thermal ALD of Rh on Rh(111) from [RhCl(PF3)2]2, then N2H4, doses: 10 Pa for 2 s then 100 Pa for 10 s, with 5 s purges by a mean-field microkinetic model on optB88-vdW//rev-vdW-DF2 (worse than guessing on published processes) (remark: this model missed its lab check; no growth of Rh; that may be false, as this functional puts deposition too far uphill) -> net Rh growth per cycle (100 °C) 0.00 atoms/nm²